crystal & space group & case & functional & electronic density of states near the Fermi level (within about 0.4 eV) [states/eV per atom] \\
\hline
Ba-Pt-Al compound BaPtAl$_6$ & #123 & neutral vacant Pt site, 32-site supercell & HSE & 0.246 \\